First-principles data

Formula & Space group & System & Theory & Result \\
\hline
tetragonal O4 Pd2 Y1 & I4$_1$/a, #88 & - & DFT-r2SCAN & elastic shear modulus 66 GPa; elastic modulus 177 GPa \\
rhombohedral In2 La2 Pd15 & R$\bar{3}$m, #166 & - & DFT-r2SCAN & density ρ 10.39 g/cm3; energy above the convex hull of competing phases 105 meV/atom; E$_{coh}$ 4.38 eV per atom; density of states at the Fermi level 0.59 per eV per atom \\
monoclinic Al1 In3 N4(11$\bar{1}$) & Cm, #8 & - & DFT-r2SCAN & surface energy γ 1.51 J/m2 \\
monoclinic Ga1 Ni2 S3(13$\bar{1}$) & Cc, #9 & nonmagnetic calculation & DFT-PBEsol & surface energy γ 0.56 J/m2 \\
tetragonal Rh2 Zn3 & P4/m, #83 & - & DFT-r2SCAN & elastic shear modulus 68 GPa; elastic modulus 180 GPa \\
trigonal Mg5 Sb4 Sr1(0001) & P$\bar{3}$m1, #164 & - & r2SCAN+rVV10 & surface energy γ 0.48 J/m2 \\
Hf2Mn3Ni & P63/mmc & - & DFT-r2SCAN & elastic shear modulus 85 GPa; elastic modulus 205 GPa \\
monoclinic Ba1 Bi2 O4 & C2/m, #12 & - & r2SCAN+rVV10 & formation energy per atom -1.88 eV per atom \\
Nb2MoRu & Fm-3m & - & DFT-r2SCAN & density ρ 9.82 g/cm3; energy above the convex hull of competing phases -31 meV/atom; E$_{coh}$ 6.48 eV per atom; density of states at the Fermi level 0.43 per eV per atom \\
rhombohedral Nb4 Ru1 Ta4 & R3, #146 & - & r2SCAN+rVV10 & density ρ 12.77 g/cm3; energy above the convex hull of competing phases 39 meV/atom; E$_{coh}$ 7.59 eV per atom; density of states at the Fermi level 0.92 per eV per atom \\
cubic B1 Hf1 N3 Zr3 & Pm$\bar{3}$m, #221 & - & derived from Eliashberg theory (on r2SCAN's linear response, with PBEsol's spin-orbit correction) & B$_c$(0 K) 45 mT \\
tetragonal Nb1 Ti8 & I4/mmm, #139 & - & r2SCAN+rVV10 & mean atomic volume 17.3 Å3/atom \\